DFT results

With DFT (PBE), we obtain for a neutral Te vacancy (next to 3 Bi, 2 Sb and 1 Sc) in a sheet of Bi2ScSbSe2Te4 (20-atom cell, from the pure elements) an E_form of 1.90 eV.